[HSE06] ferroelectric orthorhombic ZrO2 (space group Pca21) with 1.56% of the anion sites occupied by N and 1.56% by H, no applied stress, Zr32O62NH model cell, single-domain crystal, axis convention: 1 the longest axis, 3 parallel to P on the fluorite-referenced branch (remark: not checked against measurements): elastic constant C44 = 87 GPa, elastic constant C55 = 83 GPa, elastic constant C66 = 119 GPa
[r2SCAN] amorphous indium gallium oxide with an atomic In:Ga ratio of 1:1, In atom (bonded to 5 O; 3.29 Å from the defect) at an O vacancy holding two H (charge +2; as one H on metal and a hydroxyl; the missing O was bonded to 3 Ga; nearest metals Ga at 1.9 Å, Ga at 2.0 Å, Ga at 2.4 Å, In at 3.3 Å and Ga at 3.3 Å) (remark: such values missed their lab check, which had only other elements; a learned potential made the glass): quadrupole coupling C_Q of ¹¹⁵In = 218 MHz, field-gradient asymmetry η = 0.58
[r2SCAN+rVV10//rev-vdW-DF2] the reaction Al(CH3CH(CH2)CH3)3* → Al(CH3CH(CH2)CH3)2* + CH3CH(CH2)CH3* on Al/Sc-terminated Al3Sc(111) precovered with 6.9 Cl per nm², 2.03 nm² cell (remark: the same calculation in rev-vdW-DF2 missed its lab check on clean surfaces' barriers; the layer rearranges into a higher form than its reference, and a lower one may exist; it binds differently on the clean surface): energy of the transition state less that on the clean surface, both relative to the gas = 1.37 eV
[RPBE on rescaled r2SCAN geometries] Pd2Si (space group P-62m, No. 189), bound C–vacancy pair, with the vacancy on the Pd site,, lowest-energy Pd site, C coordinated by 2 Si and 2 Pd, vacancy formation energy included, C from CH4 releasing H2, Pd referenced to the pure element (remark: not checked against measurements): solution energy (without zero-point energy) = 5.07 eV, solution energy (with zero-point energy from r2SCAN) = 4.51 eV
[r2SCAN] added carbon atom in amorphous TaN, in a single cell, at the most stable site, nearest Ta atoms at 2.10, 2.10, 2.11, 2.28, 2.34, 2.39 Å (remark: a most stable site has a host atom moved to another place, and a lower one may have been missed; a learned potential made the glass): vibrational frequency of C in the fixed host (lowest of three modes) = 459 cm⁻¹, vibrational frequency of C in the fixed host (middle of three modes) = 669 cm⁻¹, vibrational frequency of C in the fixed host (highest of three modes) = 765 cm⁻¹
[B3LYP-D4/C-PCM] second transition state in the aqueous cleavage of the Ti-N bond of Ti(OH)3-NH2 (a cluster model of the oxidised surface of a nitride of Ti) by H2O2 (keeping its O-O bond), 3 further explicit waters, etchant at 1 mol/L, a path on which the metal first binds the new group; at this point: 2 H transfers: Ti-N distance (bond to the leaving group) = 2.197 Å, magnitude of the imaginary frequency = 971 cm-1
[HSE06 on r2SCAN geometries] amorphous InGaZnO_x (In/Ga/Zn molar ratio 3/1/1), O atom (bonded to 3 In and 1 Zn; 3.07 Å from the defect) at an O vacancy with one H 2.2 Å away (charge -1; as H on metal; the missing O was bonded to 2 In and 1 Zn; the metals nearest to the vacant site are In at 1.6 Å, Zn at 1.7 Å, In at 2.4 Å, Ga at 3.3 Å and In at 3.5 Å) (remark: such values missed their lab check; a learned potential made the glass; it may ionize in a larger cell; metals trap two of the electrons, and in HSE06 such forms are almost never as stable as charge +1): quadrupole coupling C_Q of ¹⁷O = -1.89 MHz
[PBEsol ΔSCF on r2SCAN+rVV10 geometries] α-quartz SiO2(0001) with 9.7 geminal silanols per nm², Si atom (in Cl5Si2; bonded to 3 Cl and Si) of the adsorbed product of the step O-H* + Si2Cl6 → O-Si(SiCl3)Cl2* + HCl (SiCl3 = trichlorosilyl), coverage 0.70 per nm² (remark: not checked against measurements; the product may have lower forms): core-level Si 2p3/2 binding-energy shift (relative to Si bonded to 3 Cl and Si in gaseous Si2Cl6) = -0.59 eV
[r2SCAN] SiC (space group F-43m, No. 216), strained along the (100) plane normal, no lateral cell relaxation: longitudinal modulus (at small strain) = 415 GPa
[ωB97M-V/C-PCM//B3LYP-D4 with no outer waters] ligand exchange reaction [Rh(H2O)6]³⁺ + C3H3N2⁻ → [Rh(C3H4N2)(OH)(H2O)4]²⁺ + H2O in water, ligand, in any protonation state: pyrazole (remark: the same calculation in ωB97M-V/SMD missed its lab check): log10 of the binding constant at 25 °C = 44.7
[LAK on r2SCAN+rVV10 geometries] 2H-MoS2 (P63/mmc) with a substitutional Fe_Mo density of 7.7×10²⁰ cm⁻³ (4.17% of the Mo sublattice), 3D bulk layered phase, charge-neutral ordered dopants, undoped r2SCAN+rVV10 cell, mm2 dopant site, no spin-orbit (remark: not checked against measurements; another form is close in energy, and other methods may prefer it): magnetic moment per dopant = 2 μB, magnetic moment on Fe = 1.75 μB, magnetic moment on Fe's neighbors = -0.13 μB
[harmonic transition-state theory on optB88-vdW//rev-vdW-DF2] the reaction AlH2(hfac)* → AlH(hfac)* + H* on Cu(111), hfac: hexafluoroacetylacetonate (remark: the same calculation in rev-vdW-DF2 missed its lab check on barriers; a bond is so stretched that an adsorbate may be little more than its pieces; the saddle is mainly another motion than the bond's breaking): log10 of the forward rate constant in s⁻¹ (200 °C) = 12.8, log10 of the forward rate constant in s⁻¹ (300 °C) = 12.9, log10 of the forward rate constant in s⁻¹ (400 °C) = 12.9
[r2SCAN] amorphous In-Ga-Zn oxide (In:Ga:Zn = 1:2:1), 99 O atoms, defect-free, quenched sample 5 (remark: not checked against measurements; a learned potential made the glass): mean initial-state O 1s binding-energy shift (of the 4 bonded to 2 In, 1 Ga and 1 Zn, relative to the mean of all) = -0.27 eV, mean initial-state O 1s binding-energy shift (of the 3 bonded to 2 In and 1 Zn, relative to the mean of all) = -0.59 eV, mean initial-state O 1s binding-energy shift (of the 19 bonded to 1 In and 2 Ga, relative to the mean of all) = 0.15 eV, mean initial-state O 1s binding-energy shift (of the 5 bonded to 1 In, 2 Ga and 1 Zn, relative to the mean of all) = 0.19 eV, mean initial-state O 1s binding-energy shift (of the 14 bonded to 1 In, 1 Ga and 1 Zn, relative to the mean of all) = -0.24 eV, mean initial-state O 1s binding-energy shift (of the 7 bonded to 1 In, 1 Ga and 2 Zn, relative to the mean of all) = 0.00 eV
[optB88-vdW//rev-vdW-DF2] reaction Ru(PhEt)(chd)* + O* → Ru(PhEt)* + cyclo[CH(O)CH2CH2CHCHCH]* on Ru(10-11), PhEt: ethylbenzene, chd: 1,3-cyclohexadiene (remark: the same calculation in rev-vdW-DF2 missed its lab check; an adsorbed state has a lower form, perhaps behind a barrier; a lower path, on which other bonds change too, may exist; the path's real top is probably higher; only an estimate, as no saddle converged): activation barrier from the separately adsorbed reactants = 4.52 eV
[HSE06] Si vacancy near the interface of SiO2 on Si(001) under 1.5% biaxial tension, 2.1 Å into the Si from interface 1, at a site bonded to 4 Si (remark: one site in one model; the defect moves or rebonds away from this site; includes a wider rearrangement of the stack; its rebonding leaves an atom further out short of a bond; this method missed its lab check; includes rebonding): vertical level above valence band of Si (charge -1 to 0) = 0.12 eV, relaxation energy after the vertical transition (charge -1 to 0) = 0.51 eV, mass-weighted displacement ΔQ between the charge states (0/-1) = 2.9 amu^½ Å
[r2SCAN] vacant O site in amorphous In–Ga oxide (In:Ga = 1:5) (remark: a learned potential made the glass; not checked against measurements; the RPA puts such levels lower in energy): standard deviation over sites of the transition level (+2/0, after any downhill hop at each charge) = 0.25 eV
[BEEF-vdW on rev-vdW-DF2 geometries] clean α-Al2O3(0001) surface, ordered monolayer of the carboxylic acid C7HF5O2 (R-COOH → RCOO* + H*, R = pentafluorophenyl, H* on a surface anion), 2.04 molecules/nm², 2 per cell (remark: this kind of calculation missed its lab check; such changes were mostly too negative; a surface atom has sunk, which raises the work function, and another form may be as low): change in work function on coating (the step in the vacuum level, with no band bending) = 0.24 eV
[rev-vdW-DF2] the reaction Rh(hfac)(CO)2* → Rh(hfac)(CO)* + CO* on Rh(211) precovered with 5.6 Al per nm², 1.78 nm² cell, hfac: hexafluoroacetylacetonate (remark: this method missed its lab check on clean surfaces' barriers): energy of the transition state relative to the gas-phase reactant = -5.22 eV
[r2SCAN] amorphous indium zinc oxide with an atomic In:Zn ratio of 2:1, Zn atom (bonded to 4 O; 3.70 Å from the defect) at an O vacancy holding one H (charge -1; as H on metal; the missing O was bonded to 4 In; nearest metals In at 1.7 Å, In at 2.4 Å, In at 2.5 Å, In at 2.5 Å and Zn at 2.8 Å) (remark: such values missed their lab check; a learned potential made the glass; it may ionize in a larger cell; metals trap two of the electrons, and in HSE06 such forms are almost never as stable as charge +1; includes a lasting rearrangement of the glass): quadrupole coupling C_Q of ⁶⁷Zn = -14.0 MHz, field-gradient asymmetry η = 0.79
[r2SCAN on r2SCAN+rVV10 geometries] t-ZrO2 (001) slab in vacuum (P42/nmc, 6 cation layers), each surface loses 1 O per 26 Å² cell and gains 2 Cl per O lost, hkl referred to a 3.6 × 3.6 × 5.2 Å cell (remark: not checked against measurements; the bare film is only metastable; it may have no barrier to the lower form; only metastable): energy change from the bare film (per O replaced by 2 Cl, taking up HCl and giving off H2O, negative if favorable) = -0.210 eV
[r2SCAN-D4/SMD//B3LYP-D4] H3PO4-induced splitting of Si(OH)3-OSi(OH)3 (SiO2 model cluster) at its Si–O bond under aqueous conditions, 1 M etchant, 4 more waters treated explicitly, associative channel, distinct from the lowest-lying path found (remark: this method missed its lab check): Gibbs energy barrier at 25 °C (largest rise from the reactants or any minimum reached first) = 61.0 kJ/mol
[r2SCAN+rVV10 on rev-vdW-DF2 geometries] Si(111), with one OH on each top Si atom, ordered monolayer of the silanetriol C12H28O3Si (O-H* + R-Si(OH)3 → O-Si(OH)2R* + H2O, R = dodecyl), 3.13 molecules/nm², 2 per cell (remark: not checked against measurements; the silanes aren't cross-linked): reaction energy per molecule (from the uncoated surface and the gas, negative if favourable) = -1.87 eV
[RPBE//r2SCAN+rVV10] (01-12) face of α-AlF3 after addition of one AlF3 formula unit, reaction Al(THF)2* + 3 F* → AlF3(THF)2(g) at the added Al atom (originally bonded to 5 F), surface area of 1.92 nm² per cell (remark: not checked against measurements; a state may be metastable): desorption energy of the etch product = 1.50 eV
[HSE06] zinc-blende BN, H_i–S_N, charge +1, spin 1/2, about Cs symmetry, nucleus: B with 4 N at 1.53 to 1.59 Å, 2.21 Å from the atom with the most spin, mean of 2 alike (remark: this charge is never the stable one): quadrupole coupling eQVzz/h of ¹¹B = -0.45 MHz, field-gradient asymmetry η = 0.14, net spin on the atom (in its Voronoi cell) = 0.020 electrons, net s spin on the atom (in its PAW sphere) = 0.003 electrons, net p spin on the atom (in its PAW sphere) = 0.003 electrons